Simulation summary

HgCd4Te5 [R3m] was studied in r²SCAN with spin–orbit coupling (remark: The undoped crystal's own electrons and holes change the coefficient by 10 μV/K or more up to 10¹⁸ per cm³ at 600 K and up to 10¹⁹ at 900 K, and the second set's often at heavier doping and lower temperature too. Those values, of which some even have their sign reversed, hang on the gap, and on giving electrons and holes the same relaxation time. r2SCAN usually makes a gap too narrow. HSE06 gives these bands a gap of 0.75 eV), where its carrier concentration n = p in the undoped material at 300 K equals 7.2e+14 per cm³, its carrier concentration n = p in the undoped material at 600 K equals 1.2e+17 per cm³ and its carrier concentration n = p in the undoped material at 900 K equals 9.6e+17 per cm³. Within r²SCAN, Cr₄SnS₈ [F4̄3m] (at 300 K) is found to have a lattice thermal conductivity κL of 14 W/m-K, a lattice thermal conductivity κ_pure of isotopically pure material of 15 W/m-K, a polycrystalline lattice thermal conductivity (100 nm grain size) of 6.1 W/m-K, a phonon thermal diffusivity of 7.7 mm²/s, a ρc_v of 1.86 MJ/(m³ K) and a mode-heat-capacity-weighted average anharmonic linewidth as a percentage of frequency of 0.54. Within r²SCAN with spin–orbit coupling, hole transport in Zn₄P₆N₁₂Te [I4̄3m] (remark: The holes are so heavy that they may hop rather than move in bands, which the calculation assumes) is found to have a S (600 K, doping 1e+18 cm⁻³) of 811 μV/K, a S (600 K, doping 1e+19 cm⁻³) of 613 μV/K, a S (600 K, doping 1e+20 cm⁻³) of 414 μV/K and a S (600 K, doping 1e+21 cm⁻³) of 214 μV/K. Hole transport in SrInAlTe₄ [P4/nbm] was studied in HSE06 with spin–orbit coupling, where its S (900 K, doping 1e+18 cm⁻³) equals 678 μV/K, its S (900 K, doping 1e+19 cm⁻³) equals 483 μV/K, its S (900 K, doping 1e+20 cm⁻³) equals 287 μV/K and its S (900 K, doping 1e+21 cm⁻³) equals 107 μV/K.